First-principles data

crystal; system; theory; remark; result
product state of O-H* + MoOF4 → O-MoOF3* + HF on hydroxylated monoclinic ZrO2(-111) (4.5 bridging OH nm⁻²); H2 adsorbed, 1.33 nm² supercell; ωB97M-V//r2SCAN+rVV10; "not checked against measurements; includes a rearrangement of the surface"; E_ads of the molecule (negative = bound) -0.11 eV
bare W(110); "reaction C5H15N2Si* → CH3* + C4H12N2Si* at a full inhibitor layer of tris(dimethylamino)(methyl)silane (bound by SiMe(NMe2)3 → SiC5H15N2* + C2H6N*; 1.3 per nm²), 1.48 nm² cell"; rev-vdW-DF2//r2SCAN+rVV10; "r2SCAN+rVV10 missed its lab check on layers' densities and losses; the products may lie far above their lowest places"; energy of reaction to the adsorbed products 1.05 eV
amorphous HfO2 with 6.7 OH/nm²; "reaction O-H* + HfCl4 → O-HfCl3* + HCl at a full inhibitor layer of octylphosphonic acid (bound by OctPO3H2 + OH* → PC8H17O3* + H* + H2O; 5.0 per nm²), surface cell area 1.19 nm², p = 10 Pa"; transition-state theory on ωB97M-V//r2SCAN+rVV10; "not checked against measurements; a surface atom is drawn up, over an unknown barrier; from a constrained structure, not a true saddle; one patch of a glass that a learned potential made; the reference layer relaxed to a lower form; with estimated vibrations"; log10 of the forward rate constant from the adsorbed state (s⁻¹) at 250 °C -37.3
bare TiN(100); "Mo(CO)6 adsorbed on a full inhibitor layer of pivalic acid (bound by tBuCOOH → C5H9O2* + ½ H2; 3.9 per nm²), 1.78 nm² cell, gas at 10 Pa"; transition-state theory on r2SCAN+rVV10; "not checked against measurements; its electronic state is in doubt; the reference layer relaxed to a lower form; with estimated vibrations"; log10 θeq of the intact molecule at 250 °C, neglecting reactions -9.3
amorphous SiO2 with 4.1 OH/nm²; "reaction O-[C3H9Si]* + Cu(dmap)2 → O-Cu(dmap)* + [C3H9Si]dmap (Cu(dmap)2 = bis(1-dimethylamino-2-propoxo)copper) at a full inhibitor layer of (dimethylamino)trimethylsilane (bound by SiMe3(NMe2) + H* → SiC3H9* + C2H7N; 2.8 per nm²), less one molecule per cell,, 1.45 nm² supercell"; rev-vdW-DF2//r2SCAN+rVV10; "not checked against measurements; one patch of a glass that a learned potential made; the slab has a lower form"; "reaction energy before product desorption, relative to the separated reactants 0.35 eV; overall reaction energy, separated reactants to separated products 0.72 eV"
bare Ru(0001); "bis(ethylcyclopentadienyl)ruthenium adsorbed on a full inhibitor layer of 1-hexene (bound by BuCHCH2 → C6H11* + ½ H2; 4.4 per nm²), less one molecule per cell,, 1.57 nm² cell"; optB88-vdW//r2SCAN+rVV10; not checked against measurements; E_ads of the molecule (negative = bound) -1.28 eV
amorphous Si3N4 with 4.3 NH2 and 4.3 NH per nm², carrying the product of N-H* + Ru(cymene)(chd) → N-Ru(cymene)(chd·H)*; reaction Ru(cymene)(chd·H)* + H2 → RuH(cymene)(chd·H)* + H* (with that H on an atom that held the fragment), surface cell area 1.16 nm², p = 10 Pa; transition-state theory on HSE06-D3(BJ)//r2SCAN+rVV10; "not checked against measurements; a lower path may exist; its edge-sharing tetrahedra may be unusually reactive; one patch of a glass that a learned potential made; the reference surface relaxed to a lower form; the slab has a lower form; the surface rearranged as it relaxed; with estimated vibrations"; log10 of the forward rate constant from the adsorbed state (s⁻¹) at 250 °C 2.5
bare (111) face of copper; "reaction Mn(iPr-amd)2 → C16H33MnN4* + H* (by C-H scission; Mn(iPr-amd)2 = bis(N,N'-diisopropylacetamidinato)manganese), 1.48 nm² supercell"; RPBE//r2SCAN+rVV10; not checked against measurements; reaction energy to the adsorbed products relative to the separated reactants (annealed surface) 1.79 eV
model Ru native oxide: disordered RuO2 overlayer on Ru(0001), 3.8 OH per nm²; "bis(ethylcyclopentadienyl)ruthenium adsorbed on a full inhibitor layer of acetylacetone (enol) (bound by Hacac + OH* → C5H7O2* + H2O; 2.5 per nm²), less one molecule per cell,, 1.57 nm² supercell"; transition-state theory on r2SCAN+rVV10; "not checked against measurements; one patch of a glass that a learned potential made; with estimated vibrations"; "molecular desorption activation energy from the local Arrhenius slope at 250 °C 1.18 eV; log10 of the prefactor of molecular desorption in s⁻¹ at 250 °C 18.2; base-10 logarithm of the rate constant for desorption of the intact molecule in s⁻¹ at 150 °C 4.2; base-10 logarithm of the rate constant for desorption of the intact molecule in s⁻¹ at 250 °C 6.9; base-10 logarithm of the rate constant for desorption of the intact molecule in s⁻¹ at 350 °C 8.7"